Computed values

## Fe9Y2La (space group R-3m), neutral Fe on the Y site, supercell size: 36 atoms
HSE06 hybrid DFT results
electronic DOS in a window of about ±0.4 eV centered on the Fermi energy: 0.564 states/eV per atom
spin polarization near EF: -55.24 %
total spin moment ms of the cell: 64.65 μB
max. atomic spin moment ms: 3.149 μB

## Cs2AuCdO (space group P21/m), (010) surface, 7.3 Å film
r2SCAN meta-GGA results
E_surf: 0.3 J m-2

## As2OS2 (space group C2/m)
r2SCAN+D3(BJ) results
remark: doubtful
hole conductivity effective mass (directional harmonic mean): 0.988 m₀

## Zn4Au4La2MgLi (space group C2/m)
HSE06 hybrid DFT results
electronic DOS in a window of about ±0.4 eV centered on the Fermi energy: 0.441 states/eV per atom
energy relative to the composition-weighted average of MgLaAu2Zn2 and LiLaAu2Zn2 in their P-3m1 forms: 0.770 meV atom⁻¹

## Rb2TeCl4I2 (space group I4/m)
r2SCAN meta-GGA results
hole conductivity effective mass (directional harmonic mean): 1.380 m₀
G_VRH: 4.68 GPa
Hill-averaged Young's modulus: 12.06 GPa
c11: 16.11 GPa
c12: 3.77 GPa
c13: 7.43 GPa

## Ho2CF2, (11-20) film, about 7 Å thick, with Y for the outermost Ho
HSE06 hybrid DFT results
theoretical band gap: 1.7 eV

## Ag3Au4Pd(100) surface (space group I4/mmm), film 6.1 angstroms in thickness
vdW-DF-cx results
electronic DOS in a window of about ±0.2 eV centered on the Fermi energy: 0.304 states/eV per atom

## Pb3Sn2SeTe4 (space group I4/mmm), (110) surface, 9.5 Å film
r2SCAN meta-GGA results
electron affinity: 3.7 eV

## Pd2ScMg2(10-11) surface (space group P-3m1), film 12.7 angstroms in thickness
BLYP results
theoretical band gap: 0.0 eV

## NbTa2TiC4 (space group P4/mmm)
r2SCAN+SOC results
remark: doubtful: it includes the strain energy of another functional's geometry
enthalpy of formation: -0.8 eV atom⁻¹

## GaY6As2Se3 (space group C2/m), neutral Y vacancy (next to 2 As, 1 Ga and 3 Se), 36-atom simulation cell, with respect to the elemental phases
DFT (PBEsol) results
remark: doubtful: it relaxed to a cell whose proportions differ from the given one's by over 8%
E_form: 3.4 eV

## TaMoN2 (space group P-6m2)
DFT (PBEsol) results
enthalpy of formation: -0.9 eV atom⁻¹